Simulation summary

r²SCAN+rVV10 with HSE06 band edges gives Fm3̄m AgCl (111) on top of R3̄m SnSb₂Te₄ (0001) a VBO (AgCl − SnSb₂Te₄) of -0.396 eV and a CBO (AgCl − SnSb₂Te₄) of 1.74 eV.
r²SCAN+rVV10 gives Li-terminated LiAlO₂ (101) (γ-LiAlO2 type) covered by RuAl (110) an interfacial distance of 2.01 Å.
dielectric-dependent PBE0 gives Hf₀.₆Tb₀.₄O₁.₈ on 4H-SiC (remark: a learned potential made the glass; 4f levels left out) a calculated energy gap of the insulator of 6.01 eV.
r²SCAN+rVV10 with HSE06 band edges gives P3̄m1 SrMg₂As₂ (101̄1) on top of I4̄2d CuInS₂ (103) a VBO (SrMg₂As₂ − CuInS₂) of -0.113 eV and a CBO (SrMg₂As₂ − CuInS₂) of 0.557 eV.
a dielectric-dependent hybrid+SOC gives the β-(Al0.125Ga0.875)2O3/β-Al0.5In0.25Ga1.25O3 heterojunction on a (2̄01) β-(Al0.125Ga0.875)2O3 substrate (remark: this method failed a lab check: barrier for holes) a VBO (β-(Al0.125Ga0.875)2O3 − β-Al0.5In0.25Ga1.25O3) of -0.159 eV.
r²SCAN+rVV10 predicts that P2₁/c ZrO₂ (110) covered by Pm3̄m TmTl (111) (remark: this method failed a lab check: work of separation) has a work of separation per unit area of 1.93 J m-2.
DFT (PBEsol) predicts that the (102) facet of tetragonal bismuth copper oxytelluride in #129 has a surface energy of 0.36 J m-2.
r²SCAN+rVV10 predicts that Cmc2₁ WP₂ (021) covered by Fm3̄m Al (111), lattice match 3 has a work of separation per unit area of 1.70 J m-2, a shortest film–substrate distance of 2.32 Å and a work function of Al minus that of WP₂ of -1.03 eV.
r²SCAN+rVV10 with HSE06 band edges predicts that P4/mmm K₂PdCl₄ (001) on top of I4̄2d CuGaTe₂ (110), lattice match 2 has a VBO (K₂PdCl₄ − CuGaTe₂) of -1.42 eV and a CBO (K₂PdCl₄ − CuGaTe₂) of 0.425 eV.
r²SCAN+rVV10 with HSE06 band edges gives I4/mmm VNi3(101) on F-43m AlAs(110), fit 2 (remark: this method failed a lab check: a barrier's change between two metals on one substrate) an Ec − EF at the interface of 0.836 eV and an EF − Ev at the interface of 1.14 eV.
r²SCAN+rVV10 predicts that Fm3̄m Na₂Se (110) covered by P2₁/c Pt₅Se₄ (001) has a shortest film–substrate distance of 2.56 Å and an interfacial dipole of 1.80 eV.
r²SCAN+rVV10 gives P4̄m2 AlGaAs₂ (100) [zincblende (110)] covered by P6₃/mmc Sr (101̄1) a shortest film–substrate distance of 2.89 Å and an interfacial dipole of -2.20 eV.